compound, symmetry, case, functional, remark, result
decomposition of adsorbed CH3C(CH3)N to adsorbed CH3C(CH2)N and adsorbed H on the nitrogen-terminated (10-11) face of ε-TaN, -, -, rev-vdW-DF2, this method missed its lab check, activation barrier from the adsorbed reactant 0.66 eV
interstitial molecular O2 in amorphous In-Ga-Zn-O with In:Ga:Zn of 1:3:2, -, "at a site beside a void where it rests at charge 0 as a triplet O2 molecule, with O bonded to In at 2.39 Å, and O bonded to Zn at 2.41 Å", DD-PBE0, "a learned potential made the glass; not checked against measurements, and a related check on crystals missed; one site in one model", effective correlation energy U 0.44 eV
the gas-phase dissociative ionization e⁻ + CrF → Cr⁺ + F + 2 e⁻, -, -, B2GP-PLYP-D3(BJ)//ωB97X-D3(BJ), not checked against measurements, thermochemical threshold energy at 0 K 11.59 eV
bare copper(111), -, "reaction [C4H10N]* + HfCl4 → Cl* + [C4H10N]HfCl3 at a full inhibitor layer of butylamine (bound by BuNH2 → C4H10N* + ½ H2; 6.1 per nm²), 10 Pa gas pressure, 1.48 nm² cell", transition-state theory on optB88-vdW//r2SCAN+rVV10, "not checked against measurements; from a constrained structure, not a true saddle; the final products' energy is unknown; with estimated vibrations", "log10 of the net rate per site in s⁻¹, ignoring competing reactions (150 °C) -30.6; log10 of the net rate per site in s⁻¹, ignoring competing reactions (250 °C) -24.7; log10 of the net rate per site in s⁻¹, ignoring competing reactions (350 °C) -20.7"
amorphous ternary oxide containing gallium and zinc in a mole ratio of 1 to 2, -, "O atom (bonded to 1 Ga and 3 Zn; 2.76 Å from the defect) at an O vacancy holding one H (charge -1; as H on metal; the missing O was bonded to 1 Ga and 3 Zn; nearest metals Zn at 1.5 Å, Zn at 1.6 Å, Zn at 1.8 Å, Zn at 2.0 Å and Zn at 3.3 Å)", LAK on r2SCAN geometries, "such values missed their lab check; a learned potential made the glass; metals trap two of the electrons, and in HSE06 such forms are almost never as stable as charge +1", quadrupole coupling C_Q of ¹⁷O -1.77 MHz
RuO3* → RuO2* + O* on Ru(0001), -, -, r2SCAN+rVV10//rev-vdW-DF2, the same calculation in rev-vdW-DF2 missed its lab check; the saddle has no imaginary mode on a rigid slab, activation barrier from the adsorbed reactant 0.37 eV; energy of the transition state relative to the gas-phase reactant -5.23 eV
splitting of Ir(C2H4)2* into co-products Ir(C2H4)* and C2H4* on the (211) face of iridium, -, -, RPBE//rev-vdW-DF2, this method puts whole depositions too far uphill, reaction energy (each species adsorbed separately) -0.96 eV
hydrolytic cleavage of the gallium–phosphorus bond of the GaP model compound GaCl2(H2O)-PH2 by H2O in an aqueous medium, -, "neat H₂O, hydrolytic route, 3 added explicit H₂O", LC-ωPBE-D3(BJ)/SMD//B3LYP-D4, "this method missed its lab check; the metal has fewer neighbors than in many solids, so may react far more easily than its film; the metal may hold too few waters; ωB97M-V's barriers on metals are below measured ones", "Gibbs energy barrier at 25 °C (largest rise from the reactants or any minimum reached first) 48.3 kJ/mol; log10 of the Eyring rate per bond in s⁻¹ (25 °C, in pure water) 4.3"
a-HfO2 slab with 6.7 surface OH per nm², -, "reaction HfCl4 → HfCl3* + Cl* at a full inhibitor layer of butylphosphonic acid (bound by BuPO3H2 + OH* → PC4H10O3* + H2O; 3.3 per nm²), less one molecule per cell,, lateral cell area: 1.19 nm²", HSE06-D3(BJ)//r2SCAN+rVV10, not checked against measurements; an unconfirmed saddle; one patch of a glass that a learned potential made, "transition-state energy (relative to the separated reactants) -1.91 eV; activation barrier (from the adsorbed state) 0.05 eV; shift of the transition-state energy by the inhibitor (inhibited less uninhibited surface, each at its best site) 0.46 eV"
"initially bare Si0.5Ge0.5(100), with buckled dimers (p(2×2)), after adsorbing 13.1 Br per nm²", -, "removal of one surface atom as GeBr3(g), lateral cell area of 1.23 nm²", RPBE//r2SCAN+rVV10, "not checked against measurements; a rebuilt layer, which a real surface needn't reach; an upper bound; one random arrangement of the alloy", "removal energy (at the easiest site found, with any ligands taken from the surface) 0.25 eV"
diamond cubic silicon, "Fd-3m, #227", "Pd_Si, charge +1, spin 1/2, about C3v symmetry, nucleus: Si with 3 Si at 2.34 Å and 1 Pd at 2.40 Å, with the most spin", PBEsol on HSE06 geometries, -, net spin on the atom (in its Voronoi cell) 0.218 electrons
"TiO2:Mg (rutile, 1 Mg_Ti + 1 V_O in 8 f.u.)", -, "lowest-energy arrangement considered, (101) film with in-plane lattice parameters fixed to those of IrO2, SG P1", PBEsol, not checked against measurements; for one orientation of the dopants, strain energy relative to the stress-free cell 15.3 meV per formula unit; mean in-plane stress (positive if tensile) -4.3 GPa; strain imposed on the film's plane through the basal lattice constant (positive if tensile) -2.97 %; strain imposed on the film's plane through lattice constant c (positive if tensile) 6.09 %
amorphous InGaZnO4 surface with OH at an areal density of 6.9 nm⁻², -, "O atom (in CH4GaO; bonded to H and Ga, and to Ga of the surface) of the adsorbed product of the step O-GaMe2* + H2O → O-GaMe(OH)* + CH4 (earlier: GaMe3 binds at O-H and loses Me as CH4), at a coverage of 0.86/nm²", HSE06 ΔSCF on r2SCAN+rVV10 geometries, "not checked against measurements; one small patch, and a learned potential made the glass; the surface is metastable, as it has a lower form; the product may have lower forms", core-level O 1s binding-energy shift (relative to O bonded to 2 H in gaseous H2O) -2.21 eV
4H-silicon carbide, "P63mc, #186", "O_i–B_C, 4H polytype, charge +2, spin 1/2, on the quasi-cubic site of C, about Cs symmetry, nucleus: Si with 4 C at 1.88 to 1.90 Å, 2.91 Å from the atom with the most spin", r2SCAN on HSE06 geometries, -, net spin on the atom (in its Voronoi cell) 0.007 electrons
the aqueous cleavage of the Si-Si bond of SiH2(OH)-SiF3 (a cluster model of silicon) by water, -, "3 further explicit waters, in pure water, associative path", LC-ωPBE-D3(BJ)/SMD//B3LYP-D4, this method missed its lab check, "Gibbs energy barrier at 25 °C (largest rise from the reactants or any minimum reached first) 61.7 kJ/mol; log10 of the Eyring rate per bond in s⁻¹ (25 °C, in pure water) 2.0"
alpha-quartz silica, "P3221, #154", "F_i–C_O, defect charge -1, C1 point symmetry", PBEsol at r2SCAN's lattice, -, bond length F-C (at the defect) 1.445 Å
"bare, unpassivated (110) NiAl", -, "surface Al atom (bonded to 6 Ni and 4 Al, and to Br of the adsorbate; level with the adsorbate-free surface's top heavy atom) beside adsorbed atomic Br, at a coverage of 1.08/nm²", r2SCAN ΔSCF on r2SCAN+rVV10 geometries, "its lab check passed, but had no case like this", core-level Al 2p3/2 binding-energy shift (relative to the substrate's own line) 0.39 eV; initial-state part of the Al 2p3/2 shift (relative to the substrate's own line) 0.54 eV; final-state (screening) part of the Al 2p3/2 shift (relative to the substrate's own line) -0.15 eV
bare tungsten(110), -, "reaction [C5H14NSi]* + AlEt3 → Et* + [C5H14NSi]AlEt2* (AlEt3 = triethylaluminium) at a full inhibitor layer of (dimethylamino)trimethylsilane (bound by SiMe3(NMe2) → SiC5H14N* + ½ H2; 2.0 per nm²), lateral cell area: 1.48 nm²", r2SCAN+rVV10, -, reacting Al-N distance at the transition state 2.01 Å; reacting Al-C distance at the transition state 2.48 Å; reacting C-W distance at the transition state 3.28 Å
"freestanding (001)-oriented ZrO2 thin film 6 cation layers thick, cut from the ferroelectric orthorhombic Pca2_1 phase", -, "polar c axis, 1×2 supercell, 2 OH⁻ adsorbed on the positive surface and as many H⁺ on the negative surface per 53 Å² cell", LDA on r2SCAN+rVV10 geometries, "not checked against measurements; rough, as the bare film leaves this phase", "energy change from the bare film (per pair of charges put on the faces, taking up H2O, negative if favorable) -2.399 eV"
C2F5COF → CF2CFO + CF3 (gas phase), -, parent molecule: pentafluoropropionyl fluoride, B2GP-PLYP-D3(BJ)//ωB97X-D3(BJ), not checked against measurements, bond dissociation energy at 0 K 3.51 eV
wurtzite AlN with Be on 12.5% of the cation sites and compensating vacancies on 4.17% of the N sites, -, "stress-free, one quasi-random Al42Be6N46 cell", HSE06, this method missed its lab check, theoretical band gap (counting any defect levels) 3.4 eV
dissociation of adsorbed Si3H8 into SiH3SiHSiH3* and H* on Si-terminated t-WSi2(112) (tetragonal), -, -, RPBE//rev-vdW-DF2, not checked against measurements, reaction energy (each species adsorbed separately) -1.31 eV
interstitial Li in amorphous Zn2SiO4, -, "charge: +1, configurational average over supercells", r2SCAN, a learned potential made the glass, Bader charge of Li (at the transition state of migration) 0.91 e; net spin moment (at the transition state of migration) 0 μB; distance from Li to its nearest atom (at the transition state of migration) 1.90 Å; strain energy of the glass (at the transition state of migration) 1.50 eV
Fd-3m germanium host with bismuth impurities at 3.12% occupancy of the Ge site (1.4×10²¹ cm⁻³), -, "neutral dopants on a regular lattice, r2SCAN cell of the dopant-free crystal, SOC off, L valley used for the CBM", LAK on r2SCAN geometries, not checked against measurements, number of free electrons per dopant 1
amorphous ternary oxide containing indium and zinc in a mole ratio of 1 to 2, -, "O atom (bonded to 3 In and 1 Zn at 1.99 to 2.27 Å), no defects, quench #2", HSE06 on r2SCAN geometries, "such values missed their lab check; a learned potential made the glass; the sign means little, as η is near 1", quadrupole coupling C_Q of ¹⁷O -1.86 MHz
gaseous SeS⁺, -, "doublet, cation of: selenium monosulfide", ωB97X-D3(BJ), -, Se-S distance 1.936 Å
aqueous [Pt(OH)4(H2O)2], -, "octahedral, singlet", B3LYP-D4/C-PCM with no outer waters, -, shortest bond length from Pt to hydroxide 1.960 Å; longest bond length from Pt to hydroxide 2.013 Å; bond length from Pt to water 2.110 Å
the reaction Ru(acac)2(CO)2(g) + 6 Al(C2H5)3(g) → RuAl6(s) + 2 CH3CCC(CH3)O(g) + 11 C2H4(g) + 7 C2H6(g) + 2 CO(g) + H2(g) + 2 H2O(g), -, acac: acetylacetonate, r2SCAN+rVV10//rev-vdW-DF2, "this method missed its lab check, putting depositions too far uphill", electronic reaction energy 9.28 eV; reaction free energy with each gas at 1 bar (200 °C) -3.52 eV; reaction free energy with each gas at 1 bar (300 °C) -5.96 eV; reaction free energy with each gas at 1 bar (400 °C) -8.36 eV
3C-SiC (F-43m) with P on 3.7% of the Si sites (1.8×10²¹ cm⁻³), -, "periodic array of neutral dopants, at the undoped r2SCAN lattice, no spin-orbit coupling", HSE06 on r2SCAN geometries, not checked against measurements, "dopant scattering potential for electrons (rms matrix element times cell volume, between states 0.96 Å⁻¹ apart and 0.89 eV from the band edge) 22 eV Å³"
isolated neutral Te–Cs atom pair, -, "lowest electronic state found, head-on collision, vs. center-of-mass energy", scalar-relativistic MP2, not checked against measurements, distance of closest approach (at 1 eV) 2.378 Å; distance of closest approach (at 3 eV) 2.238 Å; distance of closest approach (at 10 eV) 1.980 Å; distance of closest approach (at 30 eV) 1.675 Å; distance of closest approach (at 100 eV) 1.330 Å; distance of closest approach (at 300 eV) 1.031 Å
"Ga and La co-doped wurtzite AlN (8.33% and 8.33% of cation sites, respectively)", -, "zero stress, one Al40Ga4La4N48 special quasirandom structure (SQS), single-domain", r2SCAN+rVV10, -, clamped-ion piezoelectric constant e33 -0.56 C/m²; internal-strain part of the piezoelectric constant e33 2.06 C/m²; clamped-ion elastic constant C33 429 GPa
CH3CH(CH3)NCCH2* on Si-terminated NiSi2(111), -, -, RPBE//rev-vdW-DF2, the same calculation in rev-vdW-DF2 missed its lab check, "adsorption energy (negative if bound) -0.92 eV; formation energy (against CH4(g), NH3(g) and H2(g)) 5.86 eV"